Simulation summary

hexagonal titanium diboride, uniaxially strained by -1.2% along [1-100] by r2SCAN (remark: without LO-TO splitting) -> highest-frequency Γ mode without LO–TO splitting 930 cm-1